{"compound": "ordered Mg0.5Zn0.5O", "space_group": "P4/mmm, #123", "system": "uniaxial [110] strain of +3%", "method": "PBEsol", "remark": "without LO-TO splitting", "ω_max(Γ) [1/cm]": 510}
{"compound": "Ba3MoO6", "space_group": "C2/m, #12", "system": "(001) biaxial strain, ε = +1.5%", "method": "r2SCAN", "remark": "without LO-TO splitting", "ω_max(Γ) [1/cm]": 755}
{"compound": "B7NP6", "space_group": "R3, #146", "method": "PET-OMat-S+D3(BJ) (machine-learned potential)", "remark": "without LO-TO splitting", "ω_max(Γ) [1/cm]": 869}
{"compound": "In3IrAu2", "space_group": "P4/mmm, #123", "method": "HSE06", "remark": "without LO-TO splitting", "ω_max(Γ) [1/cm]": 161}
{"compound": "α-NbPd3", "system": "(110) biaxial strain, ε = -1%", "method": "HSE06", "remark": "without LO-TO splitting", "ω_max(Γ) [1/cm]": 227}
{"compound": "NaAsTe2", "space_group": "R3m, #160", "method": "PBEsol", "remark": "without LO-TO splitting", "ω_max(Γ) [1/cm]": 196}
{"compound": "Cs2NaInBr4", "space_group": "P2/m, #10", "system": "at the lattice parameters of Cs2NaInI4", "method": "r2SCAN", "remark": "without LO-TO splitting", "ω_max(Γ) [1/cm]": 90}
{"compound": "Ga3Al2As4Sb", "space_group": "R3m", "method": "r2SCAN", "remark": "without LO-TO splitting", "ω_max(Γ) [1/cm]": 383}
{"compound": "Sr2CoO3", "space_group": "Immm, #71", "system": "at the lattice parameters of Ca2CoO3", "method": "rigid-ion Morse (force field)", "remark": "doubtful: it relaxed to a cell whose proportions differ from the given one's by over 8%; without LO-TO splitting", "ω_max(Γ) [1/cm]": 693}
{"compound": "PdAuIn2", "space_group": "P-3m1, #164", "method": "HSE06", "remark": "without LO-TO splitting", "ω_max(Γ) [1/cm]": 193}
{"compound": "Zn3Sc2Os", "space_group": "P4/mmm, #123", "method": "PBEsol", "remark": "without LO-TO splitting", "ω_max(Γ) [1/cm]": 321}
{"compound": "GeSi5C5Sn", "space_group": "P3m1", "system": "at 10 GPa", "method": "GFN1-xTB (tight binding)", "remark": "without LO-TO splitting", "ω_max(Γ) [1/cm]": 894}
{"compound": "K2Na2OSe", "space_group": "P4mm, #99", "system": "(100) biaxial strain, ε = -1.6%", "method": "PBEsol", "remark": "without LO-TO splitting", "ω_max(Γ) [1/cm]": 260}
{"compound": "CaAl2SiSn", "space_group": "P3m1, #156", "method": "PBEsol", "remark": "without LO-TO splitting", "ω_max(Γ) [1/cm]": 333}
{"compound": "AgLi2PS4", "space_group": "I-42m, #121", "system": "sheared by +4.5% between the [100] and [001] axes", "method": "HSE06", "remark": "without LO-TO splitting", "ω_max(Γ) [1/cm]": 546}
{"compound": "Sn2Te5", "space_group": "C2/m", "method": "r2SCAN", "remark": "without LO-TO splitting", "ω_max(Γ) [1/cm]": 173}
{"compound": "Ag2NaInI4", "space_group": "P2/m, #10", "method": "PET-MAD-S 1.6 (machine-learned potential)", "remark": "without LO-TO splitting", "ω_max(Γ) [1/cm]": 122}
{"compound": "MgTiCuZn", "space_group": "F-43m, #216", "system": "+3% equibiaxial strain in (110), other strain components zero", "method": "r2SCAN", "remark": "without LO-TO splitting", "ω_max(Γ) [1/cm]": 279}
{"compound": "NaSr2LaTe4", "space_group": "P2/m, #10", "method": "r2SCAN", "remark": "without LO-TO splitting", "ω_max(Γ) [1/cm]": 157}
{"compound": "MgZr2Rh", "space_group": "P4mm, #99", "system": "uniaxial [110] strain of +0.5%", "method": "PET-OMAD-S (machine-learned potential)", "remark": "without LO-TO splitting", "ω_max(Γ) [1/cm]": 300}
{"compound": "AgNCO", "space_group": "Cmcm", "method": "PBEsol+D3(BJ)", "remark": "doubtful: it relaxed to a cell whose proportions differ from the given one's by over 8%; without LO-TO splitting", "ω_max(Γ) [1/cm]": 2151}
{"compound": "AgTl2TaO4", "space_group": "Cm, #8", "system": "at the lattice parameters of KTl2TaO4", "method": "PBEsol", "remark": "without LO-TO splitting", "ω_max(Γ) [1/cm]": 798}
{"compound": "LuZrPd2Sb2", "space_group": "P-3m1", "method": "r2SCAN", "remark": "without LO-TO splitting", "ω_max(Γ) [1/cm]": 184}
{"compound": "TaMo5", "space_group": "P2/m, #10", "system": "[100] axis strained by +2%, remaining dimensions unchanged", "method": "r2SCAN", "remark": "without LO-TO splitting", "ω_max(Γ) [1/cm]": 270}
{"compound": "Cu3In3SiSe8", "space_group": "P-4", "system": "on the lattice of Cu3Ga3SiSe8", "method": "r2SCAN", "remark": "without LO-TO splitting", "ω_max(Γ) [1/cm]": 444}
{"compound": "WTiSi3C5", "space_group": "P3m1", "system": "-0.8% uniaxial strain along [11-20]", "method": "SevenNet-l3i5 (machine-learned potential)", "remark": "without LO-TO splitting", "ω_max(Γ) [1/cm]": 818}
{"compound": "YLuZr", "space_group": "P3m1, #156", "method": "PBEsol", "remark": "without LO-TO splitting", "ω_max(Γ) [1/cm]": 142}
{"compound": "Cs2NaCaF6", "space_group": "Fm-3m, #225", "system": "under an applied pressure of 6 GPa", "method": "PET-MAD-S 1.6 (machine-learned potential)", "remark": "without LO-TO splitting", "ω_max(Γ) [1/cm]": 467}
{"compound": "PdCuZn", "space_group": "I4mm, #107", "system": "at the lattice parameters of PdAuZn", "method": "PET-OMAD-S (machine-learned potential)", "remark": "without LO-TO splitting", "ω_max(Γ) [1/cm]": 153}
{"compound": "Lu2MoO6", "space_group": "I-42m, #121", "method": "PBEsol", "remark": "without LO-TO splitting", "ω_max(Γ) [1/cm]": 947}
{"compound": "LuBiO3", "space_group": "R-3", "system": "at 6 GPa", "method": "r2SCAN", "remark": "without LO-TO splitting", "ω_max(Γ) [1/cm]": 592}
{"compound": "TaNbGe", "space_group": "Fmmm", "system": "-2% uniaxial strain along [001]", "method": "HSE06", "remark": "without LO-TO splitting", "ω_max(Γ) [1/cm]": 321}